Simulation summary

r2SCAN0 predicts that In6GaP2As5 (R3m) has a calculated smallest direct gap of 1.159 eV.
r2SCAN gives tetragonal In3AuP2Se2 (P-4m2, no. 115) a formation energy from the elements of -0.37 eV/atom.
LDA predicts that Cr2Zn (I4/mmm) (remark: not the ground state; doubtful) has a mean density of states in a window of roughly ±0.2 eV centred on EF of 0.777 states/eV per atom and a mean Fermi speed of 2.125 10⁵ m/s.
PBEsol gives MoPtNi2 (I4/mmm) a volume per atom of 12.7 Å^3/atom.
PBEsol predicts that orthorhombic Mn2Fr2Br5Cl (Amm2, no. 38) (remark: not the ground state; doubtful) has a mh* (harmonic average over directions) of 2.145 m_0.
HSE06 gives BaMgAsH (P3m1) (on the lattice of BaMgSbH) a calculated bandgap energy of 2.07 eV.
PBEsol gives orthorhombic TaZrCo4Si4 (Cmmm, no. 65) (-1.6% biaxial strain in the (001) plane) a lowest zone-center optical phonon frequency (negative if imaginary) of 101.0 cm^-1.
N12 gives trigonal Al3InSbAs3 (P3m1, no. 156) (-1.5% biaxial strain in the (10-10) plane) a volume per atom of 24.7 Å^3/atom.
HSE06 predicts that KBiHf2O6 (P4mm) has a lowest zone-center optical phonon frequency (negative if imaginary) of -38.46 cm^-1.
r2SCAN+rVV10+SOC predicts that tetragonal AgSbSn2 (P4/mmm, no. 123) has a volume per atom of 24.1 Å^3/atom.
r2SCAN predicts that tetragonal Al4ScP5 (I-4, no. 82) has a formation energy from the elements of -0.79 eV/atom.
PBEsol predicts that rhombohedral ordered HgSe0.8Te0.2 (R3m, no. 160) has a volume per atom of 29.9 Å^3/atom.
MACE-MPA-0 (machine-learned potential) predicts that NdNi4Cd (F-43m) has a formation energy from the elements of -0.28 eV/atom.
rSCAN predicts that orthorhombic Ta2AlLuO8 (Cmmm, no. 65) has a calculated smallest direct gap of 3.004 eV.
rVV10 predicts that trigonal Sn2S2SeTe (P3m1, no. 156) (+0.5% uniaxial strain along [1-100]) has a lowest zone-center optical phonon frequency (negative if imaginary) of 24.40 cm^-1.
HSE06 gives Ta2IrCo3 (R-3m) (remark: doubtful: the cells may be in different spin or electronic states, so their differences needn't come from the stated change; without LO-TO splitting) a highest optical phonon frequency at Γ of 386 cm^-1.
r2SCAN predicts that rhombohedral PbGe4S2Se3 (R3m, no. 160) has a formation energy from the elements of -0.25 eV/atom.
r2SCAN predicts that orthorhombic In2CoY (Cmcm, no. 63) (remark: without LO-TO splitting) has a highest optical phonon frequency at Γ of 203 cm^-1.
HISS gives BaLaPd2Sb2 (P-3m1) a volume per atom of 27.7 Å^3/atom.
BEEF-vdW predicts that HfZrPtS6 (P3m1) has a calculated bandgap energy of 0.99 eV.
DD-PBE0 predicts that CaZn2P2 (P-3m1) (+4.5% uniaxial strain along [11-20]) has a calculated bandgap energy of 0.87 eV.
HSE06 gives Hf4Al2CB (P-3m1) a mean density of states in a window of roughly ±0.2 eV centred on EF of 0.327 states/eV per atom.
vdW-DF-C09 gives Cd2HgZn3S6 (P3m1) a formation energy from the elements of -0.80 eV/atom.
rVV10 gives triclinic As4S7 (P-1, no. 2) a formation energy from the elements of -0.09 eV/atom.
r2SCAN+D3(BJ) gives AsBi2P3 (Cm) a formation energy from the elements of 0.13 eV/atom.
HSE06 gives In2Sb (P63/mmc) (on the lattice of In2Bi) a calculated bandgap energy of 0.00 eV.
HSE06 predicts that orthorhombic Cr3C (Immm, no. 71) has a formation energy from the elements of 0.91 eV/atom.
PBEsol gives Mg3Cd3Zn4Sn2 (I4/mmm) a K0 of 58 GPa.
mBEEF gives tetragonal SnGdN (P4/nmm, no. 129) (at 2 GPa) a total magnetic moment per atom of 2.20 μB/atom.
PBEsol predicts that trigonal ordered Zn0.5Hg0.5Se (P3m1, no. 156) has a lowest zone-center optical phonon frequency (negative if imaginary) of 19.14 cm^-1.
r2SCAN predicts that trigonal GaSnAgF6 (P3, no. 143) (+3% biaxial strain in the (0001) plane) (remark: doubtful: two programs disagree under PBEsol) has a unit cell dimension c of 4.446 Å, a mean NN distance of 2.021 Å and a d_max from Ag to its first coordination shell of 2.601 Å.
r2SCAN+D3(BJ) gives rhombohedral Ag2TeI6 (R-3, no. 148) a formation energy from the elements of -0.44 eV/atom.